DFT results

At the HSE06 level, SnCd2GeP4 (I-4) shows a calculated max. energy gap near E_F of 1.430 eV and a calculated HOMO-LUMO gap of 1.430 eV.
Measurements on undoped Pb3O4 (red lead, P42/mbc) find a band gap of 2.14 eV. At the HSE06 level, Ru substituting for Pb (site 2 of 2) in Pb3O4 (Pbam) (1 in 12) shows a calculated max. energy gap near E_F of 1.160 eV and a calculated HOMO-LUMO gap of 1.160 eV.
At the HSE06 level, La on the Ba site in BaCO3 (Ama2) (1/6 substitution) shows a calculated max. energy gap near E_F of 5.483 eV and a calculated HOMO-LUMO gap of 0.000 eV.
According to HSE06, Ba on the Rb site in CuK4RbO2Se (P4/mmm) (1/4 substitution) (remark: doubtful) has a calculated max. energy gap near E_F of 2.030 eV and a M_tot per cell of 1 Bohr magnetons.